First-principles data

* amorphous Ga-Zn oxide (Ga:Zn = 5:1), O atom (bonded to 2 Ga and 1 Zn; 3.49 Å from the defect) at interstitial H (charge -1; as a hydroxyl; nearest metals Ga at 2.3 Å, Ga at 2.6 Å, Ga at 2.7 Å, Zn at 3.0 Å and Ga at 3.2 Å): r2SCAN (remark: not checked against measurements; a learned potential made the glass; metals trap two of the electrons; includes a lasting rearrangement of the glass; without the cell's charged background, about 0.2 eV higher per unit of positive charge; with the core hole its sign may differ) initial-state O 1s core-level binding energy shift relative to the O average in the defect-free film 0.51 eV, initial-state chemical shift of the O 1s XPS binding energy from the same atom's defect-free value 0.03 eV
* amorphous phase of In-Ga-Zn-O with 3:2:1 cation stoichiometry, O atom (bonded to 1 In, 1 Ga and 2 Zn; 3.01 Å from the defect) at interstitial H (charge -1; as a hydroxyl; nearest metals Ga at 2.4 Å, Ga at 2.5 Å, In at 2.6 Å, In at 2.9 Å and Ga at 3.3 Å): r2SCAN (remark: not checked against measurements; a learned potential made the glass; metals trap two of the electrons, and in HSE06 such forms are almost never as stable as charge +1; without the cell's charged background, about 0.2 eV higher per unit of positive charge; with the core hole its sign may differ) initial-state O 1s core-level binding energy shift relative to the O average in the defect-free film 0.00 eV, initial-state chemical shift of the O 1s XPS binding energy from the same atom's defect-free value 0.68 eV
* In-Ga-O in the amorphous phase (In:Ga at. ratio 2:1), O atom (bonded to 1 In and 2 Ga; 1.82 Å from the defect) at interstitial H (charge +1; as a hydroxyl; nearest metals Ga at 2.4 Å, In at 2.6 Å, Ga at 2.8 Å, Ga at 2.9 Å and In at 3.0 Å): r2SCAN (remark: not checked against measurements; a learned potential made the glass; without the cell's charged background, about 0.2 eV higher per unit of positive charge; with the core hole its sign may differ) initial-state O 1s core-level binding energy shift relative to the O average in the defect-free film 0.56 eV, initial-state chemical shift of the O 1s XPS binding energy from the same atom's defect-free value 0.27 eV
* amorphous phase of In-Ga-Zn-O with 1:1:2 cation stoichiometry, O atom (bonded to 1 Ga and 2 Zn; 3.75 Å from the defect) at an O vacancy with one H 4.8 Å away (charge -1; as H on metal; the missing O was bonded to 1 In and 2 Zn; the metals nearest to the vacant site are In at 1.4 Å, Zn at 2.0 Å, Zn at 2.5 Å, Zn at 3.1 Å and Zn at 3.3 Å): r2SCAN (remark: not checked against measurements; a learned potential made the glass; metals trap two of the electrons, and in HSE06 such forms are almost never as stable as charge +1; without the cell's charged background, about 0.2 eV higher per unit of positive charge; with the core hole its sign may differ) initial-state O 1s core-level binding energy shift relative to the O average in the defect-free film -0.32 eV, initial-state chemical shift of the O 1s XPS binding energy from the same atom's defect-free value 0.14 eV
* Ga-Zn-O in the amorphous phase (Ga:Zn at. ratio 1:5), O atom (bonded to 1 Ga and 3 Zn; 3.36 Å from the defect) (the lower in shift of 2 such) at an O vacancy (charge +2; the missing O was bonded to 2 Ga and 1 Zn; nearest metals Ga at 1.9 Å, Zn at 2.2 Å, Zn at 3.3 Å, Zn at 3.5 Å and Zn at 3.5 Å): r2SCAN (remark: not checked against measurements; a learned potential made the glass; includes a lasting rearrangement of the glass; without the cell's charged background, about 0.2 eV higher per unit of positive charge; with the core hole its sign may differ) initial-state O 1s core-level binding energy shift relative to the O average in the defect-free film -0.10 eV, initial-state chemical shift of the O 1s XPS binding energy from the same atom's defect-free value -0.35 eV
* In<sub>2</sub>O<sub>3</sub> (amorphous), O atom (bonded to 3 In; 2.67 Å from the defect) at an O vacancy (charge 0; the missing O was bonded to 4 In; nearest metals In at 1.7 Å, In at 2.2 Å, In at 2.3 Å, In at 2.6 Å and In at 3.8 Å): r2SCAN (remark: not checked against measurements; a learned potential made the glass; it may ionize in a larger cell; includes a lasting rearrangement of the glass; with the core hole its sign may differ) initial-state O 1s core-level binding energy shift relative to the O average in the defect-free film 0.03 eV, initial-state chemical shift of the O 1s XPS binding energy from the same atom's defect-free value 0.38 eV
* amorphous phase of In-Ga-Zn-O with 2:1:1 cation stoichiometry, O atom (bonded to 2 In and 1 Ga; to 2 In, 1 Ga and 1 Zn without the defect; 2.45 Å from the defect) at an O vacancy (charge +2; the missing O was bonded to 1 In, 2 Ga and 1 Zn; nearest metals Ga at 2.1 Å, Ga at 2.3 Å, In at 2.7 Å, Ga at 3.0 Å and Zn at 3.0 Å): r2SCAN (remark: not checked against measurements; a learned potential made the glass; includes a lasting rearrangement of the glass; without the cell's charged background, about 0.2 eV higher per unit of positive charge; with the core hole its sign may differ) initial-state O 1s core-level binding energy shift relative to the O average in the defect-free film 0.10 eV, initial-state chemical shift of the O 1s XPS binding energy from the same atom's defect-free value -0.10 eV
* In-Ga-O in the amorphous phase (In:Ga at. ratio 1:5), O atom (of a hydroxyl; neighbours Ga at 1.91 Å (which has 6 O), Ga at 2.13 Å (4 O), Ga at 2.18 Å (5 O); H at 0.978 Å; 0.98 Å from the defect) at interstitial H (charge -1; as a hydroxyl; nearest metals Ga at 2.2 Å, Ga at 2.3 Å, Ga at 2.3 Å, Ga at 2.6 Å and Ga at 2.7 Å): r2SCAN (remark: not checked against measurements; a learned potential made the glass; metals trap two of the electrons, and in HSE06 such forms are almost never as stable as charge +1; includes a lasting rearrangement of the glass; without the cell's charged background, about 0.2 eV higher per unit of positive charge; with the core hole its sign may differ) initial-state O 1s core-level binding energy shift relative to the O average in the defect-free film -0.08 eV, initial-state chemical shift of the O 1s XPS binding energy from the same atom's defect-free value 0.34 eV
* amorphous Ga-Zn oxide (Ga:Zn = 2:1), O atom (bonded to 2 Ga and 1 Zn; 3.89 Å from the defect) at interstitial H (charge +1; as a hydroxyl; nearest metals Ga at 2.3 Å, Ga at 2.6 Å, Ga at 2.7 Å, Ga at 3.1 Å and Ga at 3.3 Å): r2SCAN (remark: not checked against measurements; a learned potential made the glass; includes a lasting rearrangement of the glass; without the cell's charged background, about 0.2 eV higher per unit of positive charge; with the core hole its sign may differ) initial-state O 1s core-level binding energy shift relative to the O average in the defect-free film -0.27 eV, initial-state chemical shift of the O 1s XPS binding energy from the same atom's defect-free value 0.17 eV
* amorphous Ga-Zn oxide (Ga:Zn = 1:1), O atom (bonded to 3 Ga; 2.69 Å from the defect) at an O vacancy with one H 2.5 Å away (charge -1; as H on metal; the missing O was bonded to 1 Ga and 2 Zn; the metals nearest to the vacant site are Ga at 1.6 Å, Zn at 1.7 Å, Zn at 2.2 Å, Ga at 2.9 Å and Ga at 3.3 Å): r2SCAN (remark: not checked against measurements; a learned potential made the glass; metals trap two of the electrons; without the cell's charged background, about 0.2 eV higher per unit of positive charge; with the core hole its sign may differ) initial-state O 1s core-level binding energy shift relative to the O average in the defect-free film -0.38 eV, initial-state chemical shift of the O 1s XPS binding energy from the same atom's defect-free value -0.16 eV
* amorphous phase of In-Ga-Zn-O with 3:1:1 cation stoichiometry, O atom (bonded to 1 In and 2 Ga; 2.60 Å from the defect) at interstitial H (charge -1; as a hydroxyl; nearest metals Ga at 2.6 Å, Ga at 2.7 Å, In at 2.7 Å, In at 2.8 Å and In at 3.2 Å): r2SCAN (remark: not checked against measurements; a learned potential made the glass; metals trap two of the electrons, and in HSE06 such forms are almost never as stable as charge +1; without the cell's charged background, about 0.2 eV higher per unit of positive charge; with the core hole its sign may differ) initial-state O 1s core-level binding energy shift relative to the O average in the defect-free film -0.16 eV, initial-state chemical shift of the O 1s XPS binding energy from the same atom's defect-free value -0.18 eV
* In-Zn-O in the amorphous phase (In:Zn at. ratio 5:1), O atom (bonded to 3 In and 1 Zn; 2.97 Å from the defect) at an O vacancy (charge +2; the missing O was bonded to 4 In; nearest metals In at 1.8 Å, In at 2.4 Å, In at 2.9 Å, In at 3.0 Å and Zn at 3.2 Å): r2SCAN (remark: not checked against measurements; a learned potential made the glass; without the cell's charged background, about 0.2 eV higher per unit of positive charge; with the core hole its sign may differ) initial-state O 1s core-level binding energy shift relative to the O average in the defect-free film 0.04 eV, initial-state chemical shift of the O 1s XPS binding energy from the same atom's defect-free value 0.15 eV
* amorphous phase of In-Ga-Zn-O with 2:3:1 cation stoichiometry, O atom (bonded to 3 Ga; 2.84 Å from the defect) at an O vacancy holding one H (charge -1; as H on metal; the missing O was bonded to 2 In and 2 Ga; nearest metals In at 1.6 Å, In at 2.1 Å, Ga at 2.2 Å, Ga at 2.3 Å and Zn at 3.4 Å): r2SCAN (remark: not checked against measurements; a learned potential made the glass; metals trap two of the electrons, and in HSE06 such forms are almost never as stable as charge +1; without the cell's charged background, about 0.2 eV higher per unit of positive charge; with the core hole its sign may differ) initial-state O 1s core-level binding energy shift relative to the O average in the defect-free film 0.49 eV, initial-state chemical shift of the O 1s XPS binding energy from the same atom's defect-free value -0.28 eV
* amorphous phase of In-Ga-Zn-O with 1:1:4 cation stoichiometry, O atom (neighbours Zn at 1.96 Å (which has 4 O), Zn at 2.04 Å (4 O), Zn at 2.05 Å (4 O), In at 2.14 Å (5 O); 2.43 Å from the defect) at an O vacancy (charge +2; the missing O was bonded to 1 In and 3 Zn; nearest metals Zn at 1.8 Å, Zn at 2.0 Å, Zn at 2.2 Å, In at 2.4 Å and Ga at 3.5 Å): r2SCAN (remark: not checked against measurements; a learned potential made the glass; without the cell's charged background, about 0.2 eV higher per unit of positive charge; with the core hole its sign may differ) initial-state O 1s core-level binding energy shift relative to the O average in the defect-free film 0.47 eV, initial-state chemical shift of the O 1s XPS binding energy from the same atom's defect-free value 0.42 eV
* In-Zn-O in the amorphous phase (In:Zn at. ratio 1:2), O atom (bonded to 4 Zn; to 1 In and 4 Zn without the defect; 3.77 Å from the defect) at an O vacancy holding two H (charge 0; as two H on metals; the missing O was bonded to 1 In and 3 Zn; nearest metals Zn at 1.9 Å, Zn at 2.0 Å, In at 2.1 Å, Zn at 2.7 Å and Zn at 2.9 Å): r2SCAN (remark: not checked against measurements; a learned potential made the glass; with the core hole its sign may differ) initial-state O 1s core-level binding energy shift relative to the O average in the defect-free film 0.29 eV, initial-state chemical shift of the O 1s XPS binding energy from the same atom's defect-free value -0.21 eV
* amorphous In-Ga-Zn oxide (In:Ga:Zn = 1:4:1), O atom (bonded to 1 In, 1 Ga and 1 Zn; 3.35 Å from the defect) at an O vacancy holding two H (charge 0; as two H on metals; the missing O was bonded to 1 In, 1 Ga and 2 Zn; nearest metals Zn at 1.9 Å, Zn at 2.0 Å, In at 2.2 Å, Ga at 2.3 Å and Ga at 3.6 Å): r2SCAN (remark: not checked against measurements; a learned potential made the glass; includes a lasting rearrangement of the glass; with the core hole its sign may differ) initial-state O 1s core-level binding energy shift relative to the O average in the defect-free film -0.21 eV, initial-state chemical shift of the O 1s XPS binding energy from the same atom's defect-free value 0.18 eV